DFT results

Within MACE-MPA-0 (machine-learned potential), SrTiRu2Si2 in P4mm is found to have a shear modulus (Hill average) of 27.82 GPa, a Young's modulus (Hill average) of 73.64 GPa, an elastic constant C11 of 163.7 GPa, an elastic constant C12 of 71.12 GPa, an elastic constant C13 of 48.73 GPa and an elastic constant C33 of 60.22 GPa.
Within RPBE, rocksalt CZr (uniaxial strain ε = +1.5% along [001]) is found to have a density of states within about 0.2 eV of the Fermi level of 0.154 states/eV per atom, a mean Fermi velocity of 5.548 10⁵ m/s, an energy relative to the unstrained cell of 3.502 meV/atom and a uniaxial stress, positive in tension of 5.702 GPa.
Li2NbBiS6 in R-3 was studied in GGA-PBEsol, where its volume equals 20.5 Å³/atom.
Within GGA-PBEsol, vacancy-ordered double perovskite Cl6Cs2Sn in Fm-3m is found to have a calculated smallest direct gap of 2.599 eV. Measurements on it find a band gap of 3.9 eV (vacancy-ordered double perovskite).
Nb2S4Se2Ti in P-3m1 was studied in r2SCAN+rVV10, where its density of states within about 0.2 eV of the Fermi level equals 0.460 states/eV per atom.
Within WC, Pb2V in P6_222 (remark: doubtful: it includes the strain energy of another functional's geometry) is found to have a formation energy of 0.56 eV/atom.
Within GFN1-xTB (tight binding), B7N4P3 in R3m (biaxial ε_∥ = -1.5%, (0001) plane) is found to have a volume of 8.2 Å³/atom.
Within GGA-PBE, ordered Hf0.5Ti0.5O2 in I4_1/amd is found to have a calculated smallest direct gap of 1.446 eV.
Within r2SCAN meta-GGA, Co2Pd in P-3m1 (biaxial ε_∥ = -3%, (0001) plane) is found to have a volume of 11.9 Å³/atom.
Al2LaLuO6 in I-42m was studied in PBEsol0, where its calculated smallest direct gap equals 6.031 eV.
alpha-N4Si3 (biaxial ε_∥ = +1%, (0001) plane) was studied in MACE-MPA-0 (machine-learned potential), where its energy relative to the unstrained cell equals 3.151 meV/atom and its mean in-plane stress, positive in tension equals 4.709 GPa.
Sr2HfTiO6 in I4/m was studied in MACE-MPA-0 (machine-learned potential), where its volume equals 13.1 Å³/atom.